DFT results

amorphous InGaZnO₄ with a low mass density of 4.75 g cm⁻³, O atom (bonded to 1 In and 3 Zn at 1.93 to 2.18 Å), sample 1, generated by quenching, no defect introduced | LAK on r2SCAN geometries (remark: such values missed their lab check; a learned potential made the glass) | quadrupole coupling C_Q of ¹⁷O: 1.86 MHz